Calculated properties

Calculations on CrI6KRb2 (R-3, no. 148) with r2SCAN+U+rVV10 yield a hole effective density of states (Nv) at 300 K of 6.1e+19 cm^-3, an E(VB) − E(VB−1) in the spin channel of the valence-band maximum of 0.02 eV and a magnitude of the VBM offset between spin channels of 0.07 eV. Calculations on AlCoFeO4 (P4_1, no. 76) with r2SCAN+U yield an elastic stiffness constant C11 of 338 GPa, an elastic stiffness constant C12 of 123 GPa, an elastic stiffness constant C13 of 166 GPa, an elastic stiffness constant C33 of 272 GPa, an elastic stiffness constant C44 of 108 GPa and an elastic stiffness constant C66 of 64.3 GPa. Calculations on Al7AuLa2 (P-4m2, no. 115) with DFT-r2SCAN yield a volume-normalized absorption cross section of a small nanosphere in water (400–700 nm) of 12 μm²/μm³ and a volume-normalized absorption cross section of a small nanosphere in water (700–1350 nm) of 3.7 μm²/μm³. With r2SCAN+rVV10, we obtain for C10H7F3N2O2 (P2_1, no. 4) a C 2p PDOS per atom integrated over occupied states of 2.7, an occupied C 2p band centre relative to the VBM of -4.65 eV, a H 1s PDOS per atom integrated over occupied states of 0.7, an occupied H 1s band centre relative to the VBM of -5.27 eV, an O 2p PDOS per atom integrated over occupied states of 4.4 and an occupied O 2p band centre relative to the VBM of -3.58 eV. Calculations on Au8Ga2Mn (P-1, no. 2) with DFT-r2SCAN yield a theoretical band gap with SOC of 0.00 eV. With DFT-r2SCAN, we obtain for CuLuSi (P6_3/mmc, no. 194) an average Bader charge of Lu of 1.68 e, an average Bader charge of Cu of -0.65 e and an average Bader charge of Si of -1.03 e. Calculations on Nb8PdSb4Si2 (I-42m, no. 121) with DFT-r2SCAN yield a mean imaginary part of the interband dielectric function from 800 to 2500 nm of 29. Calculations on Au2PuZn3 (P6/mmm, no. 191) with DFT-r2SCAN yield a Pu 6d partial density of states at the Fermi level per eV per Pu atom of 0.71, a Pu 5f partial density of states at the Fermi level per eV per Pu atom of 4.05, an Au 5d partial density of states at the Fermi level per eV per Au atom of 0.082 and a Zn 3d partial density of states at the Fermi level per eV per Zn atom of 0.009.